{"compound": "bare GaN (101̄0) substrate", "system": "surface Ga atom (bonded to 4 N, and to Al of the adsorbate; 1.1 Å below the adsorbate-free surface's top heavy atom) beside reacted AlEt3 (split into C2H5Al (on Ga and N) and 2 × C2H5 (on Ga)), coverage 1.01 per nm²", "method": "HSE06 ΔSCF on r2SCAN+rVV10 geometries", "remark": "its lab check passed, but had no case like this; its calibration, in a metal, may not carry over; other products may be lower", "core-level Ga 2p3/2 binding energy (from the vacuum level of the adsorbate-free surface, calibrated to one measured line) [eV]": 1121.73}
{"compound": "tantalum in place of an iridium atom in amorphous Ir₄₅Ta₅₅", "system": "mean over sites", "method": "r²SCAN", "remark": "not checked against measurements; a learned potential made the glass; only 2 sites gave a value", "substitution energy (against bulk Ta and bulk Ir) [eV]": 1.01}
{"compound": "amorphous In-Ga oxide (In:Ga = 3:1)", "system": "O atom (bonded to 1 In and 2 Ga; to 2 In and 2 Ga without the defect; 3.15 Å from the defect) at an O vacancy (charge +2; the missing O was bonded to 2 In and 1 Ga; nearest metals Ga at 2.1 Å, In at 2.5 Å, In at 2.7 Å, In at 3.1 Å and In at 3.2 Å)", "method": "r²SCAN", "remark": "not checked against measurements; a learned potential made the glass; without the cell's charged background, about 0.2 eV higher per unit of positive charge; with the core hole its sign may differ", "initial-state O 1s binding-energy shift (relative to its element's mean in the defect-free film) [eV]": -0.04, "initial-state O 1s binding-energy shift (relative to the same atom without the defect) [eV]": -0.19}
{"compound": "α-Al₂O₃", "space_group": "No. 167", "system": "Y–vacancy complex (Y_{Al}–V_{O}), net spin 1 μB at charge +3 and 0 μB at charge +2", "method": "HSE", "remark": "from an extrapolated curve; such values missed their lab check", "relaxation energy (charge +3, from the geometry of charge +2) [eV]": 1.29, "Huang Rhys factor (charge +3, from the geometry of charge +2)": 20}
{"compound": "diamond cubic Si", "space_group": "Fd-3m", "system": "Cd on Si's site, net spin 2 μB at charge 0 and 1 μB at charge -1", "method": "HISS + one-dimensional multiphonon theory with HSE06 coupling", "remark": "the spin is unsure; from an extrapolated curve; such values missed their lab check badly, and real capture can be far faster", "direct multiphonon capture cross-section at 300 K (electron capture at charge 0) [cm²]": 4e-22}
{"compound": "amorphous In-Ga-O with In:Ga = 1:5", "system": "O atom (of a hydroxyl; neighbours Ga at 2.10 Å (which has 6 O), In at 2.13 Å (6 O), In at 2.33 Å (5 O); H at 0.980 Å; 0.98 Å from the defect) at interstitial H (charge +1; as a hydroxyl; nearest metals Ga at 2.3 Å, In at 2.4 Å, Ga at 2.5 Å, In at 2.7 Å and Ga at 2.8 Å), 1 eV broadening, energy scale calibrated to ZnO's measured peak", "method": "r2SCAN with half a core hole", "remark": "such values missed their lab check; a learned potential made the glass", "onset of the O K-edge absorption (where the cross-section reaches 0.25 Mb) [eV]": 533.45, "centroid of the O K-edge absorption (over 528 to 548 eV) [eV]": 540.27, "peak energy of the O K-edge absorption (1st of 2 peaks) [eV]": 534.7, "peak energy of the O K-edge absorption (2nd of 2 peaks) [eV]": 540.2}
{"compound": "gas-phase Pt(acac)2 + NH₂ -> Pt(CH₃C(O)CHC(CH₂)O)(acac) + NH₃", "system": "acac: acetylacetonate", "method": "PBE0-D3(BJ)//ωB97X-D3(BJ)", "remark": "the same calculation in ωB97M-V missed its lab check on activation energies", "activation enthalpy at 298 K (from separated reactants, doublet path) [kJ/mol]": 9.2}
{"compound": "ZrCp2Cl2 adsorbed on Si-terminated ZrSi2(021) (axes c < a < b)", "method": "optB88-vdW//rev-vdW-DF2", "remark": "the same calculation in rev-vdW-DF2 missed its lab check", "adsorption energy (negative if bound) [eV]": -1.20, "formation energy (against Zr(s), CH4(g), HCl(g) and H2(g)) [eV]": 5.09}